First-principles data

formula  symmetry  functional  mean atomic volume [Å³/atom]
tetragonal TaW2Mo5  P4/mmm  DFT-r2SCAN  15.9